Compound; Space group; Method; Result
Tl2MnSb2Se6; C2/m; r2SCAN+rVV10; mean atomic volume 27.3 Å^3/atom
Bi2PdNpO8; C2/m; r²SCAN; N(EF) with SOC 0.30 per eV per atom
Bi2MgMnO6; R3; r2SCAN+U; C15 -9.8 GPa
Fr2NaAlSb2; Ibam; r2SCAN+rVV10; E_f -0.60 eV/atom
Rb2Zn3PuF12; C2/m; r2SCAN+U; "electric field gradient (EFG) Vzz at rubidium nuclei 2.37 ×10²¹ V/m²; ηQ(Rb) 0.09; absolute value of the nuclear quadrupole coupling constant of rubidium 7.66 MHz; highest zero-field quadrupole resonance frequency of the Rb nuclei 3.84 MHz"
Ir5Al6; Immm; r²SCAN; "imaginary part of the interband dielectric function at 0.5 eV 44; imaginary part of the interband dielectric function at 0.75 eV 42; imaginary part of the interband dielectric function at 1 eV 21; imaginary part of the interband dielectric function at 1.25 eV 14; imaginary part of the interband dielectric function at 1.5 eV 15; imaginary part of the interband dielectric function at 2 eV 21"
SnAl5Ca2Sr3; No. 187; r²SCAN; "modulus of rigidity 23.3 GPa; E 58.7 GPa; Poisson's ratio (μ) 0.26; crystal density 3.26 g/cm3; K 40.5 GPa; universal elastic anisotropy index 0.14"
Sc5Ru2; C2/c; r²SCAN; C46 2.7 GPa
AlZr5; No. 8; r²SCAN; "Re(ε) at 633 nm -2.6; imaginary permittivity ε″ at 633 nm 24"
TiLaRbS4; No. 11; r2SCAN+rVV10; "average Bader volume per Rb atom 28.6 Å3; average Bader volume per La atom 21.4 Å3; average Bader volume per Ti atom 9.8 Å3; average Bader volume per S atom 33.7 Å3"
Ni2GdO4; No. 227; r2SCAN+U; "L* value 54; CIELAB red-green coordinate a* 7; b* 44; C* (CIELAB color) 45"
Pd3GdAs2; No. 12; r²SCAN; calculated band gap 0.00 eV
LiCo2O4; P2/m; r2SCAN+U; C46 -3.1 GPa
SnScCuSe3; No. 11; r²SCAN; "Cu 3d PDOS per atom integrated over occupied states 9.7; occupied Cu 3d band center relative to the valence band maximum -2.21 eV; Sc 3d PDOS per atom integrated over occupied states 1.7; Sn 5s PDOS per atom integrated over occupied states 1.9; occupied Sn 5s band center relative to the valence band maximum -5.97 eV; Sn 5p PDOS per atom integrated over occupied states 1.7"
Ni2Y2Ge3; No. 63; r²SCAN; "Y 4d PDOS per atom integrated over occupied states 2.3; barycentre of the filled part of the Y 4d band referenced to the Fermi energy -2.77 eV; Ni 3d PDOS per atom integrated over occupied states 8.9; barycentre of the filled part of the Ni 3d band referenced to the Fermi energy -1.92 eV; Ge 4s PDOS per atom integrated over occupied states 1.3; barycentre of the filled part of the Ge 4s band referenced to the Fermi energy -9.16 eV"
Mg4SiS6; No. 9; r2SCAN + spin-orbit coupling; "spin-orbit-induced spin splitting in the valence band 0.00 meV; spin splitting ΔCB 0.00 meV"